Simulation summary

DFT-PBEsol predicts that the band of the O-H stretch of hydrogen-bonded OH2 bonded to Mg (one mode per cell) at the reacting site before the step Mg-O-H* + HfCl4 → Mg-O-HfCl3* + HCl (earlier: MgCp2 binds at O-H and loses Cp as CpH, then H2O replaces the grafted group's Cp with OH, releasing CpH) on hydroxylated (101) face of α-cristobalite SiO2 with 4.9 OH nm⁻² present as single silanols (1.6 nm² cell) (remark: other bonds also changed, which the equation doesn't show) has a mean length of the bonds involved in the stretch of 1.016 Å. r2SCAN+rVV10 gives the band of the antisymmetric Ru-O stretch of O bonded to Ir and Ru (one mode per cell) at the reacting site after the step RuO4 → RuO3* + O* on pristine Ir(111) slab (1.0 nm² cell) (remark: the product may have lower forms) a mean length of the bonds involved in the stretch of 1.812 Å and a k∥ (Cartesian, interatomic, along the bond) of 20.9 eV/Å². r2SCAN+rVV10 predicts that the band of the O-H stretch of hydrogen-bonded OH bonded to Ga and In (the lower in wavenumber of 2 such; one mode per cell) at the reacting site after the step O-H* + O-WF5* → (O)2WF4* + HF (earlier: WF6 binds at O-H and loses F as HF) on amorphous InGaZnO4 with a surface OH density of 6.9 nm⁻² (1.2 nm² cell) (remark: one small patch, and a learned potential made the glass; the product may have lower forms) has a mean length of the bonds involved in the stretch of 0.992 Å, a k∥ (Cartesian, interatomic, along the bond) of 36.0 eV/Å² and a hydrogen-bonded H···O separation of 1.71 Å. DFT-PBEsol gives the band of the Si-H stretch of SiH bonded to three Si (4 modes per cell) at the reacting site after the step SiCl4(g) → SiCl3* + Cl* (at two bonded surface atoms (bare Si and bare Si)) on otherwise H-terminated Si(110) (1.3 nm² cell) (remark: the product may have lower forms) a mean length of the bonds involved in the stretch of 1.503 Å. DFT-PBEsol gives the band of the Al-O stretch of OH bonded to two Al (mixed with the rock of CH3 bonded to Si; antisymmetric Si-C stretch of CH3 bonded to Si; one mode per cell) at the reacting site before the step O-SiMe3* + ZnEt2 → O-ZnEt* + SiMe3Et (earlier: SiMe3(NMe2) binds at O-H and loses NMe2 as HNMe2) on α-Al2O3(0001) (hydroxylated, bridging OH: 15.3 nm⁻²) (1.4 nm² cell) a mean length of the bonds involved in the stretch of 1.823 Å. r2SCAN+rVV10 gives the band of the free N-H stretch of hydrogen-bonded NH2 bonded to Hf and Si (one mode per cell) at the reacting site after the step N-H* + HfBr4 → N-HfBr3* + HBr on NH2/NH-terminated β-Si3N4(0001) (6.0 NH2 nm⁻², 6.0 NH nm⁻²) (1.5 nm² cell) (remark: the product may have lower forms) a mean length of the bonds involved in the stretch of 1.021 Å and a k∥ (Cartesian, interatomic, along the bond) of 38.7 eV/Å².